Calculated properties

Compound & Symmetry & Method & Mean distance from Pt to its 4 nearest neighbours [Å] \\
\hline
PtPd2Ti3Ge2Si & #38 & r²SCAN & 2.486 \\